A surface Ru atom (bonded to 4 H and 9 Ru, and to Al of the adsorbate; 0.2 Å above the adsorbate-free surface's top heavy atom; one of 2 alike) beside intact adsorbed AlH3(NMe3) on H_fcc/Ru(0001) at θ_H = 1 (areal coverage of 0.99 per square nanometer) was studied in r2SCAN+rVV10, where its shortest bond length Ru-H equals 1.66 Å, its longest bond length Ru-H equals 1.90 Å, its shortest bond length Ru-Ru equals 2.71 Å, its longest bond length Ru-Ru equals 2.84 Å and its bond length Ru-Al (to the adsorbate) equals 2.59 Å.